Simulation summary

| compound | case | functional | remark | result |
|---|---|---|---|---|
| Cl-terminated Ge(001)-(2×1) except at the reaction site | reaction GeH4(g) → GeH3* + H* (dissociative adsorption) at the two atoms of one dimer (bare Ge and bare Ge), 2.56 nm² cell | HSE06-D3(BJ)//r²SCAN+rVV10 with a ωB97M-V cluster correction | r2SCAN+rVV10 missed its lab check on barriers; other bonds change too; the product isn't quite the equation's | backward reaction barrier 0.68 eV |
| fluorinated anatase TiO2(101), with 5.2 terminal F and 5.2 bridging F per nm² | etch step *TiF2 + HF(g) → *TiF2-F + H (on 1 F) (HF splitting its H-F bond), 1.16 nm² cell | rev-vdW-DF2//r²SCAN+rVV10 | not checked against measurements; other bonds change too; the product isn't quite the equation's | ΔE‡_rev 0.69 eV |
| β-Si3N4(10-10) with surface group densities of 4.5 nm⁻² for NH2 and 4.5 nm⁻² for NH | etch step (*N)3Si(NH2) + HF(g) + HF(g) → (*N)2SiF(NH2) + *NH + HF(g) (HF breaking the Si-N back bond, with a second HF as the proton's relay), 1.32 nm² cell | r²SCAN+rVV10 | this method missed its lab check on barriers; a higher saddle may lie on the way; a lower path may exist; the saddle covers only a later part of the step; the saddle covers only part of the step | reverse barrier from the adsorbed products 1.52 eV |
| unsaturated bond on a Ga atom bonded to three N atoms, close to the interface of HfO2 on GaN(0001) | 0.7 Å into the GaN from interface 1, the Ga face, (0001), of GaN against HfO2, total charge 0, reaction: Ga• + H2 → Ga-H + H | LC-ωPBE | one path at one site in one model; the end was held apart, and is no minimum; the released atom ends up bonded, not free; a doubtful saddle; no saddle lies above both ends; not checked against measurements | activation energy for the reverse reaction, Ea,r 0.00 eV |
| bare (-111) surface of monoclinic HfO2 | etch step Cl2(g) → Cl (on 1 Hf and 1 O) + Cl (on 1 Hf) (Cl2 breaking its Cl-Cl bond), 1.31 nm² cell | r²SCAN+rVV10 | not checked against measurements; a higher saddle may lie on the way; the saddle covers only a later part of the step; the saddle covers only part of the step | backward reaction barrier 0.43 eV |
| N_2O≡Si dangling bond near the Si(001)/Si4O5N2 interface | 4.1 Å into the amorphous Si4O5N2 from interface 1, total charge 0, reaction: Si-H → bare Si + H on a nearby anion | hybrid DFT (HSE06) | one path at one site in one model; an end point may not be fully relaxed; more than one step, with one saddle converged; not checked against measurements | activation energy for the reverse reaction, Ea,r 1.43 eV |
| ordinary oxygen site in the vicinity of the interface of amorphous SiO2 on amorphous InGaZnO4 | 4.2 Å into the amorphous InGaZnO4 from interface 1, total charge +1, reaction: O-H → H on another O, sought towards the channel's middle | hybrid DFT (HSE06) | one path at one site in one model; not checked against measurements | activation energy for the reverse reaction, Ea,r 0.35 eV |
| Ge dangling-bond defect (three Si nearest neighbors) near the interface of SiO2 with (001)-oriented relaxed Si0.75Ge0.25 | 0.5 Å into the Si0.75Ge0.25 from interface 2, total charge 0, reaction: Ge• + H2 → Ge-H + H | hybrid DFT (HSE06) | one path at one site in one model; the released atom ends up bonded, not free; this method missed its lab check | activation energy for the reverse reaction, Ea,r 0.95 eV |
| Si dangling bond back-bonded to three Si atoms near the HfO2/Si(001) interface | 0.7 Å into the Si from interface 2, the lower (001) face of Si against HfO2, total charge 0, reaction: Si• + H2O → Si-OH + H | RPBE | one path at one site in one model; the released atom ends up bonded, not free; an end point may not be fully relaxed; more than one step, with one saddle converged; the path dips below its end; not checked against measurements | activation energy for the reverse reaction, Ea,r 0.46 eV |
| Ru(0001) with 1.0 Cl per nm² on its terrace | etch step *Ru + *Cl → RuCl(g) (the Ru is an adatom, and takes Cl from the terrace), 1.01 nm² cell | rev-vdW-DF2//r²SCAN+rVV10 | not checked against measurements; a structure isn't fully relaxed; its electronic state is in doubt | reverse barrier from the adsorbed products 0.10 eV |
| clean GaN(10-10) | reaction NH3(g) → NH2* + H* (dissociative adsorption; NH2 goes to the Al atom and H to the N atom) at two bonded surface atoms (bare Al and bare N), 1.32 nm² cell | ωB97M-V//r²SCAN+rVV10 | r2SCAN+rVV10 missed its lab check on barriers; a state may be no true minimum | backward reaction barrier 1.29 eV |
| AlN(10-10), with one F on each top Al and one H on each top N | etch step *AlF + HF(g) → *AlF-F + H (on 1 N) (HF splitting its H-F bond), 0.93 nm² cell | rev-vdW-DF2//r²SCAN+rVV10 | not checked against measurements; a higher saddle may lie on the way; the saddle covers only a later part of the step; the saddle covers only part of the step | ΔE‡_rev 1.01 eV |
| oxygen vacancy (V_O) close to the interface between amorphous Al2O3 and amorphous In3GaZn2O8 | 2.2 Å into the amorphous Al2O3 from interface 1, total charge 0, reaction: the O vacancy + H2 → 2 H on its cations | HISS | one path at one site in one model; may include a change elsewhere in the stack; not checked against measurements | activation energy for the reverse reaction, Ea,r 0.44 eV |
| oxygen vacancy (V_O) close to the interface between amorphous Al2O3 and amorphous InGa3Zn2O8 | 6.7 Å into the amorphous InGa3Zn2O8 from interface 2, total charge +2, reaction: H in the O vacancy + H on a nearby anion → the vacancy + H2 | hybrid DFT (HSE06) | one path at one site in one model; not checked against measurements | activation energy for the reverse reaction, Ea,r 0.19 eV |
| a Si dangling bond (backed by two Ge and one Si) near the interface of HfO2/SiO2 on Si0.75Ge0.25(001) strained to Si | 0.6 Å into the Si0.75Ge0.25 from interface 4, the lower (001) face of Si0.75Ge0.25 against SiO2, total charge 0, reaction: Si-H + NH3 → Si-NH2 + H2 | hybrid DFT (HSE06) | one path at one site in one model; the bonds that change differ from those named; an end point may not be fully relaxed; more than one step, with one saddle converged; the path dips below its end; not checked against measurements | activation energy for the reverse reaction, Ea,r 1.01 eV |
| Si dangling bond back-bonded to three Si atoms near the SiO2/Si(001) interface | 0.7 Å into the Si from interface 2, total charge 0, reaction: Si-H → bare Si + H on a nearby anion | DFT (r2SCAN) | one path at one site in one model; the end is hardly a minimum; the same calculation in HSE06 missed its lab check | activation energy for the reverse reaction, Ea,r 0.01 eV; energy of reaction (final minus initial state) 2.34 eV |
| OH-terminated a-Al2O3, 7.2 OH/nm² | etch step *Al + *OH + HCl(g) → *Al-Cl + H2O(g) (HCl turning OH into H2O), 1.11 nm² cell | r²SCAN+rVV10 | not checked against measurements; a higher saddle may lie on the way; one patch of a glass that a learned potential made; the saddle covers only a later part of the step; the saddle covers only part of the step; the surface is metastable, as it has a lower form | reverse barrier from the adsorbed products 0.30 eV |
| Si0.5Ge0.5(100)-(2×1), with one H on each dimer atom | etch step (*Si)SiH3 + *Ge-H → *Si + *Ge + SiH4(g) (SiH4 leaving, with a neighbour's H; once the site has reacted with 2 H2), at the Si that starts bonded to H at 1.48, H at 1.48, H at 1.49 and Si at 2.35 Å, whose 2.35 Å bond breaks, 1.22 nm² cell | RPBE//r²SCAN+rVV10 | r2SCAN+rVV10 missed its lab check on barriers; may include the relief of strain in an etched pit; one random arrangement of the alloy | reverse barrier from the adsorbed products 0.73 eV |
| amorphous SiO2 with 4.1 F per nm² | etch step (*O)SiF3 + HF(g) + NH3(g) → *OH + NH3(g) + SiF4(g) (HF breaking the last Si-O back bond, with NH3 as the proton's relay; once the site has reacted with 1 HF), at the Si that starts bonded to F at 1.56, F at 1.57, F at 1.57 and O at 1.61 Å, whose 1.61 Å bond breaks, 1.45 nm² cell | rev-vdW-DF2//r²SCAN+rVV10 | r2SCAN+rVV10 missed its lab check on barriers; a barrierless path may exist; a higher saddle may lie on the way; one patch of a glass that a learned potential made; one site of one small amorphous model; the saddle covers only a later part of the step; the saddle covers only part of the step; the surface is metastable, as it has a lower form | reverse barrier from the adsorbed products 0.12 eV |
| As dangling bond with one As, one Ga and one In back-bond near the Al2O3/As-terminated In0.5Ga0.5As(001) interface | 1.4 Å into the In0.5Ga0.5As from interface 2, the lower As-terminated (001) face of In0.5Ga0.5As against Al2O3, total charge 0, reaction: among the atoms of As• + HF, a step that breaks As-H and forms As-H | RPBE | one path at one site in one model; a more direct path may be much lower; more than one step, with one saddle converged; the products have a lower arrangement; not checked against measurements | activation energy for the reverse reaction, Ea,r 1.85 eV |
| Si(100)-(2×1), with one Cl on each dimer atom | etch step (*Si)2(*SiCl)Si• + IF5(g) → (*Si)2(*SiCl)SiF + IF4(g) (the dangling bond taking F from IF5), 1.18 nm² cell | rev-vdW-DF2//r²SCAN+rVV10 | r2SCAN+rVV10 missed its lab check on barriers; its electronic state is in doubt; semilocal DFT tends to lower or remove radicals' barriers | reverse barrier from the adsorbed products 1.89 eV; effective activation energy Ea,eff (largest uphill climb from any state to a later one, desorption included) 0.32 eV |
| ordinary oxygen site in the vicinity of the interface of amorphous Al2O3 on amorphous InGaZnO4 | 3.8 Å into the amorphous InGaZnO4 from interface 1, total charge +1, reaction: O-H → H on another O, sought towards the channel's middle | HISS | one path at one site in one model; not checked against measurements | activation energy for the reverse reaction, Ea,r 1.16 eV |
| two-Si-backed N dangling-bond trap near Si3N4 on polar-face GaN | 3.3 Å into the amorphous Si3N4 from interface 2, the N face, (000-1), of GaN against Si3N4, total charge 0, reaction: N-H → bare N + H on a nearby anion | HISS | one path at one site in one model; not checked against measurements | activation energy for the reverse reaction, Ea,r 0.53 eV |
| a C dangling bond (backed by three C, a C on a Si site of the top layer) near the interface of SiO2 on the polar faces of 4H-SiC (model 4) | 0.9 Å into the 4H-SiC from interface 1, the Si face, (0001), of 4H-SiC against SiO2, total charge 0, reaction: C-H → bare C + H in a nearby bond | HISS | one path at one site in one model; the products have a lower arrangement; the same calculation in HSE06 missed its lab check | activation energy for the reverse reaction, Ea,r 1.04 eV; energy of reaction (final minus initial state) 3.91 eV |